Crystal; Space group; System; Theory; Remark; Result
reaction Cu(CF3C(O)CC(CF3)O)* → Cu* + CF3C(O)CC(CF3)O* on Al/Cu-terminated η2-CuAl(001) (axes b < c < a); -; -; RPBE//rev-vdW-DF2; this method puts whole depositions too far uphill; reaction energy (each species adsorbed separately) -0.29 eV
orthorhombic-phase Hf0.5Zr0.5O2 with TiN(111) top and bottom electrodes and 5.6 O atoms added per nm²; -; "Ti atom (bonded to 2 N at 2.07 to 2.08 Å, 3 O at 2.11 to 2.58 Å and 1 Cl at 2.35 Å; bonded to the added Cl; in the electrode's outer plane that the polarization points towards) at Cl on N's site (0.9 Å into the electrode from the electrode's outer plane that the polarization points towards) in a stack"; r2SCAN ΔSCF; "atoms' shifts narrowly missed their lab check; one small model of the interface; the oxide has a head-to-head domain wall"; core-level Ti 2p binding-energy shift (relative to the same atom without the defect) -0.59 eV
a-InZnO (In:Zn = 5:1); -; "O atom (bonded to 2 In and 1 Zn; 1.75 Å from the defect) at interstitial H (charge -1; as a hydroxyl; nearest metals In at 2.6 Å, In at 2.6 Å, In at 2.7 Å, Zn at 2.9 Å and In at 2.9 Å)"; r2SCAN; "not checked against measurements; a learned potential made the glass; it may ionize in a larger cell; metals trap two of the electrons, and in HSE06 such forms are almost never as stable as charge +1; includes a lasting rearrangement of the glass; without the cell's charged background, about 0.2 eV higher per unit of positive charge; with the core hole its sign may differ"; "initial-state O 1s binding-energy shift (relative to its element's mean in the defect-free film) -0.05 eV; initial-state O 1s binding-energy shift (relative to the same atom without the defect) 0.42 eV"
cubic carbon (C); Fd-3m, cubic; beryllium-nitrogen pair (BeC–NC), charge state +1, S = 1, approximately C_3v symmetry; DD-PBE0 on HSE06 geometries; -; "net spin on all the Be atoms 0.21 electrons; net spin on all the C atoms 1.78 electrons; net spin on all the N atoms 0.01 electrons"
clean (0001) surface of ruthenium; -; "band of the symmetric Ru-N stretch of N bonded to two C and two Ru (mixed with the motion of the slab's own bonds; one mode per cell) at the reacting site before the step NMe2* → NMe* + CH3* (earlier: NMe2 is adsorbed alone), 1.0 nm² surface cell"; rev-vdW-DF2; not checked against measurements; infrared intensity (per cell, field normal to the surface) 1.4 km/mol
hydroxylated α-cristobalite SiO2(101) (single silanols, 4.9 OH/nm²); -; "surface O atom (bonded to Si, and to Si of the adsorbate; 0.1 Å above the adsorbate-free surface's top heavy atom) beside the adsorbed product of the step O-SiHCl2* + NH3 → O-SiHCl(NH2)* + HCl (earlier: SiHCl3 binds at O-H and loses Cl as HCl), at a coverage of 0.61/nm²"; r2SCAN on r2SCAN+rVV10 geometries; the product may have lower forms; "Bader charge of O (ground state) -1.62 e; Bader charge of O (with the core hole, counting its charge) -0.90 e"
single oxygen vacancy with an added NH unit near the amorphous HfO2/amorphous SiO2 heterointerface; -; a-HfO2 side of interface 1, d = 0.3 Å; HSE06; "one site in one model; not checked against measurements"; "binding energy (positive if bound) relative to a free NH radical (charge +1 before and after) 4.66 eV; binding energy (positive if bound) relative to a free NH radical (charge 0 before and after) 6.02 eV"
the reaction HfH(cyclo[CCHCHCHCH])CpCl* → HfH(cyclo[CCHCHCHCH])(Cp)* + Cl* on Hf/N-terminated HfN(100); -; -; r2SCAN+rVV10//rev-vdW-DF2; this method puts whole depositions too far uphill; reaction energy (each species adsorbed separately) 0.00 eV
amorphous Ga2O3; -; 72 Ga atoms, pristine structure from quench run 6; HSE06 on r2SCAN geometries; "such values missed their lab check; a learned potential made the glass"; "mean size of the quadrupole coupling C_Q of ⁷¹Ga (over all) 17.5 MHz; mean size of the quadrupole coupling C_Q of ⁷¹Ga (over the 37 bonded to 4 O) 17.5 MHz; mean size of the quadrupole coupling C_Q of ⁷¹Ga (over the 31 bonded to 5 O) 18.0 MHz; mean size of the quadrupole coupling C_Q of ⁷¹Ga (over the 4 bonded to 6 O) 13.1 MHz"
the reaction Pt(acac)2(g) + 6 NH3(g) → Pt(s) + 6 HCN(g) + 4 CO(g) + 13 H2(g); -; acac: acetylacetonate; rev-vdW-DF2; this method missed its lab check, putting depositions too far uphill; "electronic reaction energy 18.02 eV; reaction free energy with each gas at 1 bar (200 °C) 4.27 eV; reaction free energy with each gas at 1 bar (300 °C) 2.08 eV; reaction free energy with each gas at 1 bar (400 °C) -0.13 eV"
(110) face of bare molybdenum; -; ordered monolayer of the alcohol C10H5F17O (R-OH → RO* + ½ H2, R = 1H,1H,2H,2H-perfluorodecyl), surface density 2.86 molecules per nm², 1 in each cell; BEEF-vdW on rev-vdW-DF2 geometries; "this kind of calculation missed its lab check; such changes were mostly too negative"; change in work function on coating -0.57 eV
amorphous phase of In-Ga-Zn-O with 1:3:6 cation stoichiometry; -; "Zn atom (bonded to 5 O; to 4 O without the defect; 3.13 Å from the defect) at an O vacancy (charge +2; the missing O was bonded to 1 In and 3 Zn; nearest metals Zn at 2.2 Å, Zn at 2.2 Å, Zn at 2.3 Å, In at 2.4 Å and Zn at 3.0 Å)"; LAK on r2SCAN geometries; "such values missed their lab check; a learned potential made the glass; includes a lasting rearrangement of the glass"; quadrupole coupling C_Q of ⁶⁷Zn 24.2 MHz
V_O+H near the interface of the HfO2/SiO2/Si(001) stack (model 2); -; d = 0.8 Å from interface 1 (upper Si(001)/a-SiO2 interface) into amorphous SiO2; r2SCAN; "one site in one model; a metastable level in HSE06; the passivant doesn't stay bonded at the defect; includes a wider rearrangement of the stack; the same calculation in HSE06 missed its lab check"; transition level above valence band of Si (+1/0) 0.51 eV
clean (111) surface of aluminum; -; N atom (bonded to 2 H and N) of intact adsorbed N2H4, at a coverage of 0.91/nm²; r2SCAN ΔSCF on r2SCAN+rVV10 geometries; its lab check passed, but had no case like this; core-level N 1s binding energy (from the Fermi level, calibrated to one measured line) 400.31 eV
amorphous In-Ga-Zn oxide (In:Ga:Zn = 1:1:4); -; "O atom (bonded to 4 Zn; to 3 Zn without the defect; 3.91 Å from the defect) at an O vacancy with one H 2.9 Å away (charge -1; as H on metal; the missing O was bonded to 4 Zn; the metals nearest to the vacant site are Zn at 1.1 Å, Zn at 1.6 Å, Zn at 2.2 Å, Zn at 3.2 Å and Zn at 3.3 Å)"; r2SCAN; "such values missed their lab check; a learned potential made the glass; metals trap two of the electrons, and in HSE06 such forms are almost never as stable as charge +1; includes a lasting rearrangement of the glass"; "quadrupole coupling C_Q of ¹⁷O 1.34 MHz; field-gradient asymmetry η 0.61"
amorphous SiO2 with an orthorhombic Hf0.5Zr0.5O2(100) overlayer; -; "Zr atom (bonded to 6 O at 2.09 to 2.29 Å; 2.1 Å from the defect's centre; 4.1 Å into the orthorhombic Hf0.5Zr0.5O2 from the interface) at an O vacancy (charge 0; 3.0 Å into the orthorhombic Hf0.5Zr0.5O2 from the interface) in a stack"; HSE06; "one small model of the interface; the alloy is an ordered stand-in"; intrinsic-atomic-orbital (IAO) charge of Zr (ground state) 1.40 e
hydroxylated alpha-Al2O3 (0001) carrying 15.3 × 10¹⁴ bridging OH/cm²; -; "band of the symmetric Hf-O stretch of O bonded to C and Hf (mixed with the motion of the slab's own bonds; one mode per cell) at the reacting site after the step O-H* + Hf(OMe)4 → O-Hf(OMe)3* + MeOH, 1.4 nm² surface cell"; r2SCAN+rVV10; "the product may have lower forms; less sure, as it couples to atoms that were held"; share of the named motion in the band 44 %
reaction Al(N(CH3)2)3* → Al(N(CH3)2)2* + N(CH3)2* on Al/Sc-terminated Al3Sc(111) precovered with 3.4 N(CH3)2 per nm²; -; supercell area of 2.03 nm²; r2SCAN+rVV10//rev-vdW-DF2; "the same calculation in rev-vdW-DF2 missed its lab check on clean surfaces' barriers; the layer rearranges into a higher form than its reference, and a lower one may exist; it binds differently on the clean surface"; energy of the transition state less that on the clean surface, both relative to the gas 1.60 eV
4H-silicon carbide; -; vanadium-on-silicon substitution paired with the carbon vacancy, on the hexagonal site of C and the quasi-cubic site of Si, magnetic moment 1 μB at charge +2 and 2 μB at charge +1, metastable configuration at charge +1; HSE06; such energies were too low in their lab check; "vertical emission energy if radiative (electron capture at charge +2) 2.34 eV; vertical photoionization energy (electron release from charge +1) 3.09 eV; vertical emission energy if radiative (hole capture at charge +1) 0.05 eV; vertical photoionization energy (hole release from charge +2) 0.80 eV"
the gas-phase ligand exchange Cu(dmap)2 + SiH2Cl2 → CuH(dmap) + SiHCl2OCH(CH2N(CH3)2)(CH3); -; dmap: 1-dimethylamino-2-propoxide; PBE0-D3(BJ)//ωB97X-D3(BJ); not checked against measurements; transition-state enthalpy at 298 K (relative to the separated reactants, doublet path, step 1 of 2) -42.4 kJ/mol
zinc-blende CdTe; F-43m; F on Te's site; r2SCAN+rVV10; -; "Bader charge of the F atom (defect charge +1) -0.78 e; Bader charge of the F atom (defect charge -1) -0.82 e"
gaseous TiOCl2; -; name: dichlorooxotitanium; binary-encounter-Bethe (BEB) theory on G0W0 levels//ωB97X-D3(BJ); not checked against measurements; "total electron-impact ionization cross section at 12 eV 0.00811 Å²; total electron-impact ionization cross section at 15 eV 1.35 Å²; total electron-impact ionization cross section at 20 eV 4.13 Å²; total electron-impact ionization cross section at 30 eV 7.73 Å²; total electron-impact ionization cross section at 50 eV 10.7 Å²; total electron-impact ionization cross section at 70 eV 11.4 Å²"
β-Si3N4(10-10) with 4.5 × 10¹⁴ NH2/cm² and 4.5 × 10¹⁴ NH/cm²; -; "etch step (*N)SiF3 + HF(g) + NH3(g) → *NH + NH3(g) + SiF4(g) (HF breaking the last Si-N back bond, with NH3 as the proton's relay; once the site has reacted with 2 HF; the site also has a dative bond to *NH2), cell area 1.32 nm²"; r2SCAN+rVV10; -; "calculated gap of the thin slab with its surface states (before the step) 4.09 eV; calculated gap of the thin slab with its surface states (after the step, with any gaseous product gone) 4.05 eV"
fluorite calcium fluoride; -; yttrium-on-calcium substitution (YCa), total spin moment of 1 μB in the 0 charge state and 0 μB in the -1 charge state, with a metastable structure in the -1 charge state; DD-r2SCAN; one charge is never the lowest (negative U); "mass-weighted displacement ΔQ between the charge states (0/-1) 2.60 amu^½ Å; largest displacement of an atom between the charge states (0/-1) 0.13 Å"